Computed values

When K2CaZr(C2O4)4·8H2O (I-4, tetragonal) is calculated with r2SCAN+rVV10, the electric field gradient V_zz at Ca is 0.74 ×10²¹ V/m², the electric field gradient asymmetry η at the calcium nucleus is 0.00, the Ca quadrupolar coupling magnitude is 0.729 MHz, the highest Ca NQR frequency is 0.156 MHz, the electric field gradient V_zz at Zr is -1.31 ×10²¹ V/m² and the electric field gradient asymmetry η at the zirconium nucleus is 0.00. When Ag2KF4 (C2/c, monoclinic) is calculated with DFT-HSE06, the calculated lowest direct bandgap is 1.72 eV. When C24H30F8N2O6 (P-1, triclinic) is calculated with r2SCAN+rVV10 shifted to the HSE06 gap, the photon energy at which the direct absorption coefficient reaches 1 μm⁻¹ is 5.12 eV, the calculated optical absorption onset relative to E_g is 0.01 eV, the photon energy at which the direct absorption coefficient reaches 10 μm⁻¹ is 5.21 eV, the 589 nm absorption coefficient due to k-conserving transitions is 0.00 per μm and the maximum theoretical PV efficiency for a 0.5-micrometer-thick absorber (direct absorption only) is 0.0 %. When HgMgSe2 (Cm, monoclinic) is calculated with r2SCAN+rVV10, the Hg 5d PDOS per atom integrated over occupied states is 10, the barycentre of the filled part of the Hg 5d band referenced to the valence band edge E_v is -6.20 eV, the Se 4p PDOS per atom integrated over occupied states is 5.2 and the barycentre of the filled part of the Se 4p band referenced to the valence band edge E_v is -2.02 eV. When AgTi2ZrC (P4/mmm, tetragonal) is calculated with DFT-r2SCAN, the absorptive part of the interband relative permittivity at 3 eV is 10 and the absorptive part of the interband relative permittivity at 5 eV is 8.3. We ran DFT-r2SCAN on Cu2RuY8 (C2/m, monoclinic) and found that its Cu quadrupolar coupling magnitude is 20.8 MHz and its highest Cu NQR frequency is 10.7 MHz. We ran DFT-r2SCAN on MgHf4Ru5 (P4/mmm) and found that its real part ε_1 of the complex permittivity for 633 nm light is 5.5 and its imaginary relative permittivity (2nk) at 633 nm is 21. We ran DFT-r2SCAN on Ac2Au3Al4Ge (P-4m2) and found that its wavelength of the dip in reflectivity is 600 nm and its reflectance at the dip is 48 %.